Computed values

With DFT (r2SCAN), we obtain for an In atom (bonded to 6 O; 3.89 Å from the defect) at interstitial H (charge -1; as H on metal; nearest metals Zn at 1.5 Å, Ga at 2.5 Å, Ga at 2.7 Å, In at 2.9 Å and Ga at 3.0 Å) in amorphous InGaZnO4 (cooled at 3 K/ps) (remark: such values missed their lab check, which had only other elements; a learned potential made the glass; usually not the lowest form at this charge; includes a lasting rearrangement of the glass) a quadrupole coupling constant C_Q of ¹¹⁵In of 206 MHz and a quadrupolar asymmetry parameter ηQ of 0.79.